First-principles data

Within HSE06, ZnTeO4 (space group P2/c) (+2.4% biaxial strain in the (010) plane) is found to have a mean atomic volume of 11.5 Å3/atom.

FeIr5 (space group #65) (uniaxial [100] strain of +1.2%) was studied in r2SCAN, where its mean atomic volume equals 14.0 Å3/atom.

ScPtAs (space group #216) was studied in sX-LDA, where its mean atomic volume equals 18.4 Å3/atom.

ordered In0.5Ga0.5Sb (space group #8) was studied in MACE-MPA-0 (machine-learned potential), where its mean atomic volume equals 32.8 Å3/atom.